Calculated properties

According to r²SCAN ΔSCF on r²SCAN+rVV10 geometries, a Sb atom (in C2H6O2Sb; bonded to 2 O, and to O of the surface) of the adsorbed product of the step O-Sb(OEt)2* + H2O → O-Sb(OH)(OEt)* + EtOH (earlier: Sb(OEt)3 binds at O-H and loses OEt as EtOH) on α-cristobalite SiO₂(101) surface with 4.9 single silanol groups per nm² (surface coverage 0.61 nm⁻²) (remark: not checked against measurements; the product may have lower forms) has an initial-state part of the Sb 3d5/2 shift (relative to Sb bonded to 3 O in gaseous Sb(OEt)3) of 1.34 eV.